DFT results

[rev-vdW-DF2] PbSnLa₂O₂ (P4mm) (remark: doubtful: it includes the strain energy of another functional's geometry): energy of mixing from LaSnO and LaPbO in the P4/nmm structure = 3.282 meV/atom
[DFT (PBEsol)] Al₄CuW (P4/mmm): phonon-limited resistivity at 300 K = 22.3 μΩ cm